Calculated properties

compound, space group, method, long-wavelength limit of the optical refractive index n_∞, ε_inf, refractive index at a wavelength of 589 nm, birefringence in the long-wavelength limit, Δn(589 nm), Abbe number V_d
HoMn2O5, Pbam, r2SCAN+U shifted to the HSE06 gap, 2.26, 5.10, 2.36, 0.171, 0.186, 17
BaMnO3 (barium manganite), P63cm, r2SCAN+U shifted to the HSE06 gap, 2.16, 4.66, 2.24, 0.235, 0.279, 20